Simulation summary

Compound  Space group  Case  Theory  Remark  Result
Ti on Hf's site in a stack of monoclinic HfO2(010) between TiN(001) electrodes with 7.5 more O per nm²  -  2.9 Å from the electrode's outer plane at interface 1, at a site bonded to 7 O, 9.4×10¹³ per cm²  DFT-r2SCAN  one site in one model; only its sign was checked against measurements  shift of the metal/oxide barrier for electrons (positive toward higher effective work function) 0.09 eV
single gas-phase pair of neutral B and Ar atoms  -  lowest state found, head-on (180° c.m. scattering), c.m. energies  scalar-relativistic r2SCAN  not checked against measurements  classical turning point at 1000 eV 0.2952 Å; classical turning point at 3000 eV 0.167 Å
Σ3 [1-10] (55-1)/(117) asymmetrical tilt grain boundary in bcc tungsten  -  -  RPBE  not checked against measurements  separation energy 5.14 J m-2
gas-phase abstraction reaction of MoOCl3 with SiH3 to give MoOCl2 and SiH3Cl  -  -  PBE0-D3(BJ)//ωB97X-D3(BJ)  the same calculation in ωB97M-V missed its lab check on transition metals' reaction enthalpies  ΔH of reaction at 298 K -120.7 kJ mol⁻¹
gas-phase reaction Al(CH3CH(CH3)O)(CH3)2 + Si(OCH3)(OSiH3)3 → Al(CH3O)(CH3)2 + Si(OSiH3)3(OCH(CH3)2)  -  second reactant: a molecular model of a methoxy group; surface modeled: silica  PBE0-D3(BJ)//ωB97X-D3(BJ)  not checked against measurements; the pair has a much lower bound form, so the molecule may stay on the site instead  ΔH of reaction at 298 K -2.9 kJ mol⁻¹
Ti-doped monoclinic Hf0.5Zr0.5O2 (P21/c) with 6.25% of cation sites substituted  -  epitaxially strained to the (111) plane of the polar phase at +1% biaxial strain, in its own lowest-energy orientation, single Hf15Zr15Ti2O64 SQS  r2SCAN+rVV10  -  effective coordination number of oxygen 3.4; mean bond distance of O to its bonded neighbours 2.114 Å
amorphous InGaZnO4 of low density (5.53 g/cm³)  -  O atom (bonded to 2 In and 1 Zn at 1.86 to 2.12 Å), defect-free, quenched sample 3  HSE06 on r2SCAN geometries  such values missed their lab check; a learned potential made the glass  C_Q(¹⁷O) 4.37 MHz
gaseous Mo(NH3)  -  name: amminemolybdenum  PBE0-D3(BJ)//ωB97X-D3(BJ)  not checked against measurements; the ion is at best metastable  vertical photodetachment energy of the anion 0.28 eV
sixth transition state in the aqueous cleavage of the Si-N bond of SiF2-NH in the ring SiF2NH(SiH2NH)2 (a cluster model of silicon nitride) by acid hydrolysis with H3O⁺  -  3 further explicit waters, etchant at 1 mol/L, associative path; at this point: 2 H transfers  B3LYP-D4/C-PCM  -  Si–N distance to the leaving group 2.014 Å; magnitude of the imaginary vibrational frequency 478 1/cm
m-hafnia  -  Mo_i center, total spin moment of 1 μB in the +3 charge state and 2 μB in the +2 charge state, with a metastable structure in the +3 charge state  HISS  the host also self-traps holes; such values missed their lab check  free-to-bound emission linewidth at 0 K (hole capture in charge state +2) 0.54 eV
reaction Ni(CH2CHCH2)Cp(g) + SiH2Cl2(g) → NiSi(s) + 8/5 CpH(g) + 1/5 H2(g) + 2 HCl(g)  -  -  ωB97M(2) with measured sublimation enthalpies and rev-vdW-DF2's formation energy of the solid  the same calculation in ωB97M-V missed its lab check  heat of reaction at 298 K (ΔH) 1.46 eV
N dangling bond (backed by two Ga and one Al) near the interface of Si3N4 on the polar faces of Al0.25Ga0.75N  -  1.0 Å into the Al0.25Ga0.75N from interface 2, the N face, (000-1), of Al0.25Ga0.75N against Si3N4, total charge +1, reaction: N-H + H on an anion → bare N + H2  HISS  one path at one site in one model; the bonds that change differ from those named; the end was held apart, and is no minimum; the H2 is bound to the site; a doubtful saddle; no saddle lies above both ends; more than one step, with one saddle converged; a lower spin state wasn't relaxed; not checked against measurements  reverse energy barrier 0.00 eV
exchange reaction MoF6(g) + AlCl3(g) → MoClF5(g) + AlCl2F(g)  -  -  transition-state theory with Eckart tunneling on ωB97M-V//ωB97X-D3(BJ) (ωB97X-V for some structures)  not checked against measurements; overstated, as the saddle lies below the reactants  log₁₀ reaction probability per collision (100 °C, high-pressure limit) -4.9; log₁₀ reaction probability per collision (200 °C, high-pressure limit) -4.9; log₁₀ reaction probability per collision (300 °C, high-pressure limit) -4.9; log₁₀ reaction probability per collision (400 °C, high-pressure limit) -4.9
alpha-Al2O3  R-3c  Zn on Al's site, charge +1, spin 1, about C3 symmetry, nucleus: O with 4 Al at 1.86 to 1.99 Å, 3.81 Å from the atom with the most spin, mean of 3 alike  DFT-HSE06  -  isotropic hyperfine parameter a for ¹⁷O -1.63 MHz; b(¹⁷O) in A∥ = a + 2b -1.79 MHz; ¹⁷O nuclear quadrupole coupling e²Qq/h 2.34 MHz; quadrupole asymmetry parameter 0.47; N↑ − N↓ in the atom's Voronoi cell 0.020 electrons; site-projected net spin of s character (PAW sphere) 0.001 electrons
aluminum nitride  -  As_N center, charge +3, spin 1/2, about C1 symmetry, nucleus: As with 1 N at 1.97 Å and 4 Al at 2.28 to 2.53 Å, part of the defect and with the most spin  PBEsol on HSE06 geometries  the isotropic part lacks core polarization; in a test radical the isotropic part was over 25% off the all-electron value  isotropic part of the ⁷⁵As hyperfine interaction -29.7 MHz; ⁷⁵As anisotropic HFCC (A∥ − A_iso)/2 185 MHz
the gas-phase dissociative ionization e⁻ + Ru(CO)2(NH3) → Ru(CO)2 + NH3⁺ + 2 e⁻  -  -  ωB97M-V//ωB97X-D3(BJ)  not checked against measurements  thermochemical threshold E_th(0 K) 11.48 eV
single gas-phase pair of neutral Ba and Re atoms  -  lowest state found, head-on (180° c.m. scattering), c.m. energies  scalar-relativistic PBE0  not checked against measurements  classical turning point at 300 eV 1.015 Å; classical turning point at 1000 eV 0.762 Å; classical turning point at 3000 eV 0.562 Å
gas-phase dissociative ionization e⁻ + MoOCl(NEt2) → MoO(NEt2)⁺ (rearranged) + Cl + 2 e⁻  -  -  r2SCAN-D4//ωB97X-D3(BJ)  not checked against measurements; a ground state's spin is unsure  thermochemical threshold E_th(0 K) 11.23 eV
Se-substitutional H in freestanding ML 2H-WSe2  -  -  r2SCAN+rVV10  a lower bound, as the guest's own compounds aren't counted; not checked against measurements  formation energy at q = 0 under tungsten-rich conditions with H2 gas as the hydrogen source 1.81 eV; formation energy at q = 0 under selenium-rich conditions with H2 gas as the hydrogen source 2.62 eV
filled Re3B-type V3PN  -  -  DFT-r2SCAN  not checked against measurements  V s contribution to the projected density of states at the Fermi level 1 %; V p-orbital share of the PDOS at E_F 1 %; V d-state weight in the summed PDOS at E_F 90 %; P p-orbital share of the PDOS at E_F 3 %; P d-state weight in the summed PDOS at E_F 1 %; N p-orbital share of the PDOS at E_F 2 %
oxygen-deficient m-ZrO2, S.G. P21/c, 4.69% of the oxygen sublattice vacant without charge compensation  -  Zr32O61 cell at its equilibrium lattice parameters  r2SCAN+rVV10  -  effective coordination number of zirconium 6.4; mean bond distance of Zr to its bonded neighbours 2.139 Å; effective coordination number of oxygen 3.4; mean bond distance of O to its bonded neighbours 2.140 Å
amorphous In-Zn oxide (In:Zn = 1:3)  -  H atom (of a hydroxyl; nearest O at 0.989 and 2.51 Å; its O has Zn at 2.05 Å (which has 4 O), In at 2.21 Å (6 O), Zn at 2.25 Å (5 O)) at interstitial H (charge -1; as a hydroxyl; nearest metals Zn at 2.0 Å, Zn at 2.2 Å, Zn at 2.6 Å, In at 2.6 Å and Zn at 2.7 Å)  DFT-r2SCAN  such values missed their lab check, which had only other elements; a learned potential made the glass; it may ionize in a larger cell; metals trap two of the electrons, and in HSE06 such forms are almost never as stable as charge +1  electric quadrupole coupling constant C_Q of the ²H nucleus 0.233 MHz; η (EFG) 0.06
bixbyite In2O3  Ia-3  Ge on In's site, in its lowest form at each charge  DFT-r2SCAN  not checked against measurements  relaxation volume for q = +1, E_F at the VBM -10.2 Å3; relaxation volume in charge state +1 with the Fermi level at the conduction band minimum -4.8 Å3; change in formation energy per unit tensile biaxial strain in the (001) plane for charge state +1 with the Fermi level at the valence band maximum 108 meV/%; strain derivative of the defect formation energy for uniaxial stress along [110] (tensile strain positive), charge state +1, E_F at the VBM, minimum over defect orientations 19 meV/%; max ∂E_form/∂ε for [110] uniaxial stress, tension positive, maximum taken over orientations, charge state q = +1, ε_F = VBM 54 meV/%
the reaction AlH2F* → AlHF* + H* on Al/Ir-terminated IrAl(110)  -  -  optB88-vdW//rev-vdW-DF2  the same calculation in rev-vdW-DF2 missed its lab check; a bond is so stretched that an adsorbate may be little more than its pieces  reaction barrier measured from the adsorbed reactant 0.12 eV